Computed values

Within rev-vdW-DF2, surface-bound SiI2CH3 on silicon-terminated tetragonal WSi2(112) is found to have a shortest Si-Si bond length at the adsorbate/surface interface of 2.34 angstrom, a C–H bond length in the adsorbate of 1.10 angstrom, a C–Si bond length in the adsorbate of 1.87 angstrom and a Si–I bond length in the adsorbate of 2.49 angstrom. SiH3SiH2SiH2 adsorbed on Si-terminated PtSi(011) (axes b < a < c) was studied in rev-vdW-DF2, where its shortest Si-Si bond length at the adsorbate/surface interface equals 2.35 angstrom, its largest Si-H bond length inside the adsorbate equals 1.50 angstrom and its longest silicon-silicon bond length in the adsorbate equals 2.36 angstrom. SiFCH3 on the silicon-terminated (021) surface of C49-phase TiSi2 (lattice parameters a < c < b) was studied in rev-vdW-DF2, where its shortest Si-Si bond length at the adsorbate/surface interface equals 2.40 angstrom, its C–H bond length in the adsorbate equals 1.10 angstrom, its C–Si bond length in the adsorbate equals 1.87 angstrom and its Si–F bond length in the adsorbate equals 1.63 angstrom. Within rev-vdW-DF2, SiHOH adsorbed on Si-terminated tetragonal MoSi2(112) is found to have a shortest Si-Si bond length at the adsorbate/surface interface of 2.30 angstrom, a nearest-neighbour Si_ads–Mo_surf distance of 2.59 angstrom, an O–H bond length in the adsorbate of 0.98 angstrom, an O–Si bond length in the adsorbate of 1.66 angstrom and a Si–H bond length in the adsorbate of 1.49 angstrom.